First-principles data

crystal, system, method, remark, result
amorphous SiO2 with 4.1 OH per nm², "bis(ethylcyclopentadienyl)ruthenium adsorbed on a full inhibitor layer of dichlorodimethylsilane (bound by SiMe2Cl2 + H* → SiC2H6Cl* + HCl; 2.8 per nm²), 1.45 nm² cell", transition-state theory on optB88-vdW//r²SCAN+rVV10, not checked against measurements; one patch of a glass that a learned potential made; the slab has a lower form; with estimated vibrations, common logarithm of k_des in s⁻¹ for the molecularly adsorbed species leaving intact at 150 °C 9.5; common logarithm of k_des in s⁻¹ for the molecularly adsorbed species leaving intact at 250 °C 11.2; common logarithm of k_des in s⁻¹ for the molecularly adsorbed species leaving intact at 350 °C 12.3
pristine Ru(0001), "bis(2,4-dimethylpentadienyl)ruthenium adsorbed on a full inhibitor layer of acetic acid (bound by AcOH → C2H3O2* + ½ H2; 7.6 per nm²), lateral cell area: 1.57 nm²", transition-state theory on optB88-vdW//r²SCAN+rVV10, not checked against measurements; with estimated vibrations, common logarithm of k_des in s⁻¹ for the molecularly adsorbed species leaving intact at 150 °C 12.3
pristine W(110), "Mo(CO)6 adsorbed on a full inhibitor layer of methanesulfonic acid (bound by MeSO3H → CH3SO3* + ½ H2; 6.1 per nm²), less one molecule per cell,, lateral cell area: 1.48 nm²", transition-state theory on optB88-vdW//r²SCAN+rVV10, not checked against measurements; the reference layer relaxed to a lower form; with estimated vibrations, common logarithm of k_des in s⁻¹ for the molecularly adsorbed species leaving intact at 150 °C 11.4; common logarithm of k_des in s⁻¹ for the molecularly adsorbed species leaving intact at 250 °C 12.4; common logarithm of k_des in s⁻¹ for the molecularly adsorbed species leaving intact at 350 °C 13.0
a-HfO2 with a surface OH coverage of 6.7 per nm², "dimethylbis(methylcyclopentadienyl)hafnium adsorbed on a full inhibitor layer of bis(dimethylamino)dimethylsilane (bound by SiMe2(NMe2)2 + H* → SiC4H12N* + C2H7N; 1.7 per nm²), lateral cell area: 1.19 nm²", transition-state theory on rev-vdW-DF2//r²SCAN+rVV10, not checked against measurements; crowded by its periodic images; one patch of a glass that a learned potential made; with estimated vibrations, common logarithm of k_des in s⁻¹ for the molecularly adsorbed species leaving intact at 150 °C 12.6
a-Al2O3 with a surface OH coverage of 7.2 per nm², "trichloro(propyl)silane adsorbed, lateral cell area: 1.11 nm²", transition-state theory on rev-vdW-DF2//r²SCAN+rVV10, not checked against measurements; includes a surface proton's move; one patch of a glass that a learned potential made; the slab has a lower form, common logarithm of k_des in s⁻¹ for the molecularly adsorbed species leaving intact at 150 °C 12.1